Calculations on Sc2TiZnN [P4/mmm] (-1.5% [001] uniaxial strain) with PET-OMat-S (machine-learned potential) yield a cell volume per atom of 16 Å3/atom.
With DFT-r2SCAN, we obtain for Ag4In3Sb [Cmmm] a formation enthalpy of 0.1 eV atom⁻¹.